PBEsol predicts that BaAl2O4 [C2] has a one-third of the trace of the high-frequency dielectric tensor of 3.075 and an isotropically averaged refractive index n(λ → ∞) of 1.754. Measurements on BaAl2O4 (P63) find a refractive index of 1.683 (at 589 nm). r2SCAN predicts that Ag2VPO6 [C2/m] (+2% biaxial strain in the (010) plane) has a one-third of the trace of the high-frequency dielectric tensor of 4.436 and an isotropically averaged refractive index n(λ → ∞) of 2.106. PBEsol gives MgAg2GeS4 [I-42m] (remark: doubtful) a one-third of the trace of the high-frequency dielectric tensor of 7.072 and an isotropically averaged refractive index n(λ → ∞) of 2.659. r2SCAN predicts that SnSi5N8 [Pm] has a one-third of the trace of the high-frequency dielectric tensor of 4.290 and an isotropically averaged refractive index n(λ → ∞) of 2.071.